| Crystal | Case | Method | Remark | Result |
|---|---|---|---|---|
| a regular Ga-O bond near the interface of amorphous Al2O3 on amorphous InGa3Zn2O8 | 0.9 Å into the amorphous InGa3Zn2O8 from interface 2, total charge 0, reaction: Ga-O + H2O → Ga-OH + H-O | r²SCAN + harmonic transition-state theory | one path at one site in one model; the reactants have a lower arrangement; only H's modes are counted, with one too many at the saddle; no tunnelling; not checked against measurements | kf,H/kf,D at 125 °C 1.3; kf,H/kf,D at 400 °C 1.1 |
| near-interface V_N, Si₃N₄ on the polar faces of GaN | 3.4 Å into the amorphous Si3N4 from interface 1, the Ga face, (0001), of GaN against Si3N4, total charge +2, reaction: H in the N vacancy → the vacancy + H on a nearby anion | r²SCAN + harmonic transition-state theory | one path at one site in one model; the reactants have a lower arrangement; only H's modes are counted; no tunnelling; not checked against measurements | kf,H/kf,D at 125 °C 1.9; kf,H/kf,D at 400 °C 1.6 |
| regular network Hf-O bond near the interface of a-InGa₃Zn₂O₈ with an a-HfO₂ overlayer | 3.0 Å into the amorphous HfO2 from interface 1, total charge 0, reaction: Hf-O + H2O → Hf-OH + H-O | r²SCAN + harmonic transition-state theory | one path at one site in one model; a route with other bond changes is lower; may include a change elsewhere in the stack; the reactants have a lower arrangement; only H's modes are counted, with one too many at the saddle; no tunnelling; not checked against measurements | kf,H/kf,D at 125 °C 1.0; kf,H/kf,D at 400 °C 0.9 |
| an N dangling bond (backed by three Ga) near the interface of SiO2 on the polar faces of Al0.25Ga0.75N | 1.0 Å into the Al0.25Ga0.75N from interface 2, the N face, (000-1), of Al0.25Ga0.75N against SiO2, total charge 0, reaction: N• + H2 → N-H + H | r²SCAN + harmonic transition-state theory | one path at one site in one model; only H's modes are counted; no tunnelling; not checked against measurements | kf,H/kf,D at 125 °C 3.1; kf,H/kf,D at 400 °C 2.3; KIE (kH/kD) of the reverse reaction at 125 °C 2.2; KIE (kH/kD) of the reverse reaction at 400 °C 1.8 |